DFT results

- Na2O(111) (antifluorite type) with a Ru(0001) overlayer: r2SCAN+rVV10 with HSE06 band edges n-type SBH 2.56 eV
- F-43m CdS(110) on Ia-3 Ho2O3(110): r2SCAN+rVV10 work per unit area to separate the interface into two free surfaces 0.762 J m⁻², shortest interatomic distance across the interface 2.23 angstrom, interface dipole 1.64 eV
- LaOI/MoTeSe heterobilayer: HSE06 with r2SCAN's spin-orbit shift calculated bandgap of the bottom layer 1.59 eV, calculated bandgap of the top layer 4.50 eV
- Ga0.5625Al0.4375As–Al0.6875Ga0.3125As0.25P0.75 heterointerface on GaAs(001): HSE06 + SOC conduction band discontinuity ΔE_c (positive if higher in the second layer) -0.461 eV, valence band discontinuity ΔE_v (positive if higher in the first layer) 0.378 eV, calculated bandgap of the first layer 1.92 eV, calculated bandgap of the second layer 1.83 eV
- rhombohedral Tl2O(0001) covered by trigonal Li2CeN2(0001): r2SCAN+rVV10 with HSE06 band edges valence band discontinuity ΔE_v (positive if higher in the film) 0.572 eV, conduction band discontinuity ΔE_c (positive if higher in the film) 2.29 eV
- fcc Cu(110) with a cubic LaSb(100) overlayer, fit 4: r2SCAN+rVV10 work per unit area to separate the interface into two free surfaces 1.73 J m⁻², shortest interatomic distance across the interface 2.50 angstrom, work function difference (film minus the substrate) -0.688 eV
- loellingite FeAs2(001) with a zircon GdVO4(110) overlayer: r2SCAN+rVV10 work per unit area to separate the interface into two free surfaces 0.773 J m⁻², shortest interatomic distance across the interface 1.93 angstrom, interface dipole 0.116 eV
- amorphous SiO2/HfO2 with an oxide layer of 50% Ce and 50% Zr: r²SCAN (remark: a learned potential made the glass) Vth change -0.404 V, Δt (thickness added to the stack) 2.83 angstrom, energy per cation with respect to the bulk crystalline oxide 0.473 eV
- cubic CoAl(110)/orthorhombic Te2SO7(110), fit 2: r2SCAN+rVV10 with HSE06 band edges (remark: this method failed a lab check: a barrier's change between two metals on one substrate) n-type SBH 2.23 eV, p-type SBH 2.60 eV
- Fd-3m Ge(111) on C2/c PrNbO4(22-1): r2SCAN+rVV10 work per unit area to separate the interface into two free surfaces 1.16 J m⁻², shortest interatomic distance across the interface 1.83 angstrom, interface dipole 0.762 eV
- NaCl-type PaN(100) with a L12-ordered CuAu3(100) overlayer: r2SCAN+rVV10 work per unit area to separate the interface into two free surfaces 2.57 J m⁻², shortest interatomic distance across the interface 2.99 angstrom, work function difference (film minus the substrate) 2.37 eV
- monoclinic TaLaN3 in P21/c, #14: HSE calculated VBM–CBM gap 1.4 eV
- tetragonal CuInS2(110) covered by tetragonal HgCdTe2(100) [zincblende (110)]: r2SCAN+rVV10 with HSE06 band edges valence band discontinuity ΔE_v (positive if higher in the film) 0.177 eV, conduction band discontinuity ΔE_c (positive if higher in the film) -0.579 eV
- CaF2(111) (fluorite type) with a NiAl(110) overlayer: r2SCAN+rVV10 (remark: this method failed a lab check: a work of adhesion's change between two substrates) reversible work per unit area to separate the interface into two free surfaces 0.430 J m⁻², work of adhesion (capped at twice the metal surface energy) 0.434 J m⁻², equilibrium contact angle 142 degrees
- cubic SrTe(100) with a delafossite PtCoO2(0001) overlayer: r2SCAN+rVV10 shortest interatomic distance across the interface 2.59 angstrom, interface dipole 2.48 eV
- hexagonal CaIn2P2(0001) with a cubic BaTe(100) overlayer: r2SCAN+rVV10 work per unit area to separate the interface into two free surfaces 0.807 J m⁻², shortest interatomic distance across the interface 2.95 angstrom, interface dipole -1.49 eV